When atomic O adsorbed on Ru(0001) precovered with 1.3 PhEt per nm² (1.59 nm² cell, PhEt: ethylbenzene) is calculated with RPBE//rev-vdW-DF2 (remark: the same calculation in rev-vdW-DF2 missed its lab check on clean surfaces; the clean surface's cell may differ in width), the change in adsorption energy relative to the clean surface (positive = weaker binding) is -0.03 eV.
We ran rev-vdW-DF2 on NH3 adsorbed on Mo(110) precovered with 1.7 (Cp) per nm² (1.75 nm² cell) (remark: this method missed its lab check on clean surfaces; the clean surface's cell may differ in width) and found that its change in adsorption energy relative to the clean surface (positive = weaker binding) is 0.20 eV.